Calculated properties

Formula	System	Functional	Remark	Electron-impact ionization rate coefficient (Maxwellian electrons, kT = 2 eV) [m³/s]	Electron-impact ionization rate coefficient (Maxwellian electrons, kT = 3 eV) [m³/s]	Electron-impact ionization rate coefficient (Maxwellian electrons, kT = 5 eV) [m³/s]	Electron-impact ionization rate coefficient (Maxwellian electrons, kT = 10 eV) [m³/s]
gaseous Ru(PF3)3	name: tris(trifluorophosphine)ruthenium	binary-encounter-Bethe (BEB) theory on Hartree-Fock orbitals with an ωB97M-V threshold	not checked against measurements; Hartree-Fock's electronic state may differ from DFT's; a ground state's spin is unsure	3.9e-16	2.7e-15	1.7e-14	9.7e-14